{"formula": "Mn3CoPtNi5", "sg": "Pm", "xc": "PET-OMat-S (machine-learned potential)", "shear modulus (Hill average) [GPa]": 68.59, "Young's modulus (Hill average) [GPa]": 181.7, "Poisson's ratio (Hill average)": 0.325, "longitudinal speed of sound in a polycrystal [km/s]": 5.218, "transverse speed of sound in a polycrystal [km/s]": 2.659, "elastic Debye temperature [K]": 385.4}
{"formula": "SrYFe2O5", "sg": "P4/mmm", "xc": "WC", "density of states within about 0.2 eV of the Fermi level [states/eV per atom]": 0.434, "spin polarisation near the Fermi level [%]": -41.36, "largest spin moment on one atom [μB]": 3.099}
{"formula": "BaSrCo4P8", "sg": "P4/mmm", "xc": "MACE-MPA-0 (machine-learned potential)", "volume [Å³/atom]": 17}
{"formula": "Ta2W4C3N3", "sg": "P3m1", "xc": "TM", "energy of formation [eV/atom]": -0.4}
{"formula": "wurtzite MgTe", "xc": "DFT-LDA", "mean electron mass [m_e]": 0.16}
{"formula": "LiY2RuO6", "sg": "P21/c", "xc": "MACE-MPA-0 (machine-learned potential)", "energy of formation [eV/atom]": -2.6}
{"formula": "Zn2AlNSe2", "sg": "Cmc21", "xc": "DFT (PBEsol)", "transverse speed of sound in a polycrystal [km/s]": 2.851, "elastic Debye temperature [K]": 364.2}
{"formula": "CuNb2Sb3", "sg": "P-4m2", "xc": "SCAN+rVV10", "density of states within about 0.2 eV of the Fermi level [states/eV per atom]": 0.528}
{"formula": "SrCaNi8Sn4", "sg": "I422", "case": "under biaxial strain of +2.4% in the (110) plane", "xc": "HSE06 hybrid DFT", "density of states within about 0.4 eV of the Fermi level [states/eV per atom]": 0.412}
{"formula": "BaSrZr2O6", "sg": "Amm2", "case": "-1% biaxial strain in the (100) plane", "xc": "DFT (PBEsol)", "longest distance from Ba to its first shell of neighbours [Å]": 3.001, "strain normal to the (100) plane [%]": 0.509}
{"formula": "Ga2AlN2P", "sg": "Imm2", "xc": "mBJ", "onset of strong absorption (10 per μm) [eV]": 3.869, "reflectance at 589 nm [%]": 19.18, "refractive index at 589 nm": 2.558, "extinction coefficient at 589 nm": 0.013, "refractive index at 193 nm": 2.644, "extinction coefficient at 193 nm": 1.726}
{"formula": "Ni2Ge", "sg": "P63/mmc", "xc": "r2SCAN meta-GGA", "lattice constant a [Å]": 3.981, "lattice constant c [Å]": 5.031, "density [g/cm³]": 9.138, "mean distance to the nearest neighbour [Å]": 2.371, "observed": "a = 3.95, c = 5.04 Å (NiAs type, composition may deviate from nominal)"}
{"formula": "Hg4ZnSe4Te", "sg": "Imm2", "case": "under biaxial strain of +2% in the (001) plane", "xc": "GAM", "energy relative to the unstrained cell [meV/atom]": 2.677, "mean in-plane stress, positive in tension [GPa]": 0.712}
{"formula": "K2PbSnGeS4", "sg": "Cm", "case": "cell parameters taken from K2PbSnGeSe4", "xc": "r2SCAN meta-GGA", "mean distance to the nearest neighbour [Å]": 2.708, "mean distance from the S site to its first shell of neighbours [Å]": 2.876}
{"formula": "HgMnSeTe", "sg": "P3m1", "case": "cell parameters taken from HgZnSeTe", "xc": "DFT (PBEsol)", "net moment [μB/atom]": 1.2}
{"formula": "Au4CuBi4", "sg": "I-42m", "xc": "MACE-MPA-0 (machine-learned potential)", "elastic constant C44 [GPa]": 3.74, "Poisson's ratio (Hill average)": 0.430, "longitudinal speed of sound in a polycrystal [km/s]": 2.543, "transverse speed of sound in a polycrystal [km/s]": 0.893, "elastic Debye temperature [K]": 103.4}
{"formula": "Hf3PtS2Se6", "sg": "P2/m", "case": "uniaxially strained by -0.5% along [010]", "xc": "r2SCAN50", "calculated smallest direct gap [eV]": 3.132}
{"formula": "La3NiGa5", "sg": "P-62m", "xc": "PET-OMat-S (machine-learned potential)", "energy of formation [eV/atom]": -0.6}
{"formula": "HfZrPtSe6", "sg": "Cm", "xc": "r2SCAN meta-GGA", "remark": "doubtful: it includes the strain energy of another functional's geometry", "energy of formation [eV/atom]": -1.1}
{"formula": "cubic perovskite CsPbBr3", "xc": "TPSS", "remark": "doubtful: it includes the strain energy of another functional's geometry", "energy relative to the Pnma structure [meV/atom]": 3.85}
{"formula": "AuVF6", "sg": "R-3", "case": "+3% [0001] uniaxial strain, lateral dimensions fixed", "xc": "DFT (PBEsol)", "energy relative to the unstrained cell [meV/atom]": 0.157, "uniaxial stress, positive in tension [GPa]": 0.712}
{"formula": "Fr2NaLiSe2", "sg": "P-4m2", "xc": "PET-MAD-S 1.6 (machine-learned potential)", "lowest optical phonon at the zone centre (negative if imaginary) [cm⁻¹]": 37.16}
{"formula": "ScAg3As2O8", "sg": "C2/m", "case": "under biaxial strain of +1.6% in the (100) plane", "xc": "DFT (PBEsol)", "remark": "doubtful", "hole mass (harmonic mean over directions) [m_e]": 3.051}
{"formula": "chalcopyrite MgGeAs2", "xc": "AK13", "calculated smallest direct gap [eV]": 1.731}